[a photodiode's simulation (drift-diffusion, with HSE06's gap and AMSET on r²SCAN's bands)] Sr3In2P4 (Pnnm, #58): photodiode 3 dB bandwidth = 6.99 GHz, bandwidth-efficiency product = 6.99 GHz, photocurrent density at saturation = 389.3 A/cm², quantum efficiency under 355 nm illumination = 100 %
[a photodiode's simulation (drift-diffusion, with HSE06's gap and carriers and r²SCAN+rVV10's spectrum)] BaYAgSe3 (Cmcm, #63) (remark: for evenly absorbed light, since the calculation absorbs none): photodiode 3 dB bandwidth = 2.16 GHz, photocurrent density at saturation = 684.4 A/cm²
[a photodiode's simulation (drift-diffusion, with HSE06's gap and carriers and r²SCAN+rVV10's spectrum)] K2Hf2S5 (C2/c) (remark: for evenly absorbed light, since the calculation absorbs none): photodiode 3 dB bandwidth = 0.825 GHz, photocurrent density at saturation = 235.9 A/cm²
[a photodiode's simulation (drift-diffusion, with HSE06's gap and AMSET on r²SCAN's bands)] Na2Mg2(SO4)3 (C2/c) (remark: for evenly absorbed light, since the calculation absorbs none): photodiode 3 dB bandwidth = 0.93 GHz, photocurrent density at saturation = 272.5 A/cm²
[a photodiode's simulation (drift-diffusion, with HSE06's gap and AMSET on r²SCAN's bands)] BaAl2Se4 (Cccm, #66): photodiode 3 dB bandwidth = 4.20 GHz, bandwidth-efficiency product = 4.20 GHz, photocurrent density at saturation = 343.8 A/cm², quantum efficiency under 213 nm illumination = 100 %
[a photodiode's simulation (drift-diffusion, with HSE06's gap and AMSET on r²SCAN's bands)] Sr2LaSbO6 (P21/c, #14): photodiode 3 dB bandwidth = 5.43 GHz, bandwidth-efficiency product = 5.42 GHz, photocurrent density at saturation = 1737.9 A/cm², quantum efficiency under 193 nm illumination = 100 %
[a photodiode's simulation (drift-diffusion, with HSE06's gap and AMSET on r²SCAN's bands)] MgInBr3 (Pnma, #62): photodiode 3 dB bandwidth = 0.70 GHz, bandwidth-efficiency product = 0.70 GHz, photocurrent density at saturation = 99.8 A/cm², quantum efficiency under 355 nm illumination = 100 %
[a photodiode's simulation (drift-diffusion, with HSE06's gap and AMSET on r²SCAN's bands)] Bi3SbTe6 (P21/m, #11): photodiode 3 dB bandwidth = 5.69 GHz, bandwidth-efficiency product = 5.69 GHz, photocurrent density at saturation = 1615.1 A/cm²
[a photodiode's simulation (drift-diffusion, with HSE06's gap and AMSET on r²SCAN's bands)] SnP2S6 (R3, #146): photodiode 3 dB bandwidth = 2.90 GHz, bandwidth-efficiency product = 2.90 GHz, photocurrent density at saturation = 173.7 A/cm², quantum efficiency under 355 nm illumination = 100 %
[a photodiode's simulation (drift-diffusion, with HSE06's gap and AMSET on r²SCAN's bands)] inverse spinel Zn2SnO4 (Imma, #74): photodiode 3 dB bandwidth = 10.21 GHz, bandwidth-efficiency product = 10.21 GHz, photocurrent density at saturation = 538.5 A/cm², quantum efficiency under 193 nm illumination = 100 %
[a photodiode's simulation (drift-diffusion, with HSE06's gap and AMSET on r²SCAN's bands)] Dy9B5S21 (R3, #146): photodiode 3 dB bandwidth = 0.38 GHz, bandwidth-efficiency product = 0.38 GHz, photocurrent density at saturation = 41.1 A/cm², quantum efficiency under 355 nm illumination = 100 %
[a photodiode's simulation (drift-diffusion, with HSE06's gap and AMSET on r²SCAN's bands)] Ga2Si2O7 (C2/c, #15), wavelength: 193, thickness: 2000, diameter: 80, bias: 5, gap: HSE06, bands: semilocal: photodiode 3 dB bandwidth = 0.32 GHz, quantum efficiency under 193 nm illumination = 54 %, bandwidth-efficiency product = 0.17 GHz, photocurrent density at saturation = 90.6 A/cm²